amorphous SiO2 with 4.1 OH per nm², C atom (in C6H14NSi; bonded to 3 H and Si; one of 2 alike) of the adsorbed product of the step O-H* + SiMe3(NC4H8) → O-SiMe2(NC4H8)* + CH4, coverage 0.69 per nm² by r2SCAN ΔSCF on r2SCAN+rVV10 geometries (remark: its lab check passed, but had no case like this; one small patch, and a learned potential made the glass; the surface is metastable, as it has a lower form; the product may have lower forms) → carbon 1s ionisation energy referred to the adsorbate-free surface's vacuum level after calibration against a single measured line 289.91 eV